Simulation summary

| crystal | space group | system | functional | a-axis length [Å] | unit cell dimension b [Å] | lattice parameter c [Å] | ρ [g/cc] | average nearest-neighbour interatomic distance [Å] | distance from phosphorus to the closest atom in its first coordination shell [Å] |
|---|---|---|---|---|---|---|---|---|---|
| As$_{2}$I$_{3}$P$_{5}$ | Cm, monoclinic | under 4 GPa pressure | PBE+D3(BJ) | 13.52 | 3.421 | 10.30 | 5.186 | 2.475 | 2.197 |